DFT results

- CsK2 [P63/mmc], r2SCAN structure: r²SCAN + Boltzmann transport with a constant relaxation time (remark: this method missed its lab check on Hall coefficients for a constant mean free path) low-field Hall coefficient R0 for H ∥ a at T = 295 K -9.92 ×10⁻¹⁰ m³/C, normal Hall coefficient at 295 K in a weak magnetic field parallel to c (negative for n-type conduction) -5.10 ×10⁻¹⁰ m³/C, directional mean of the ordinary Hall coefficient for ωcτ ≪ 1 at 295 K (RH < 0 for electrons) -8.32 ×10⁻¹⁰ m³/C
- the reaction CH3CH2CH3* → CH3CH2CH2* + H* on Mo/Si-terminated tetragonal MoSi2(110): rev-vdW-DF2 (remark: this method missed its lab check) forward activation barrier from the adsorbed reactant 1.00 eV, ETS − E(gas-phase reactant) 0.51 eV